Calculated properties

## 4H-SiC [P63mc], started as P63mc (form 2)
r2SCAN results
energy relative to the P3m1 structure: -0.12 meV/atom